DFT results

Crystal, Case, Theory, Remark, Result
isolated system of one neutral silicon atom and one neutral zinc atom, "lowest-energy electronic solution found, head-on encounter, energy as ECM", scalar-relativistic CCSD(T), not checked against measurements, distance of closest approach (at 1000 eV) 0.4666 Å; distance of closest approach (at 3000 eV) 0.3116 Å
bare W(110), "reaction SiH2(NEt2)2 → SiH2(NEt2)* + NEt2* (SiH2(NEt2)2 = bis(diethylamino)silane), 1.13 nm² cell, gas at 10 Pa", transition-state theory on r2SCAN+rVV10, "this method missed its lab check on sticking probabilities; crowded by its periodic images; the product can fall back, so it assumes a further step that takes 1 s; with estimated vibrations", "log10 of the net rate per site in s⁻¹, ignoring competing reactions (150 °C) -2.8; log10 of the net rate per site in s⁻¹, ignoring competing reactions (250 °C) -2.2; log10 of the net rate per site in s⁻¹, ignoring competing reactions (350 °C) -1.9; log10 of the net rate per site in s⁻¹, ignoring competing reactions (450 °C) -1.6"
tetragonal rutile stannic oxide, "point defect H_i, ground-state configuration along the migration path", DFT-r2SCAN, not checked against measurements, "lowest principal value of the elastic dipole (positive if it expands the crystal) (charge +1, Fermi level at the valence band top) -2.8 eV; middle principal value of the elastic dipole (positive if it expands the crystal) (charge +1, Fermi level at the valence band top) 2.9 eV; highest principal value of the elastic dipole (positive if it expands the crystal) (charge +1, Fermi level at the valence band top) 7.9 eV"
non-crystalline InGaZnO4 formed by cooling at 3 kelvin per picosecond, "Zn atom (bonded to 4 O at 1.86 to 2.12 Å), pristine structure from quench run 1", r2SCAN with semicore states, such values missed their lab check; a learned potential made the glass, quadrupole coupling C_Q of ⁶⁷Zn 34.3 MHz